DFT results

With rev-vdW-DF2, we obtain for trigonal HfZrSe3Te [P3m1, No. 156] (uniaxial [1-100] strain of -2.25%) a density of states N(E) averaged over approximately EF ± 0.2 eV of 0.203 states/eV per atom, a ΔE vs. the undeformed cell of 3.905 meV atom⁻¹ and a σ (uniaxial, tension positive) of -2.106 GPa.
Calculations on cubic MgTaNi2 [Fm-3m, No. 225] with r2SCAN+rVV10 yield a density of states N(E) averaged over approximately EF ± 0.2 eV of 0.818 states/eV per atom and an avg. Fermi velocity vF of 3.410 10⁵ m/s.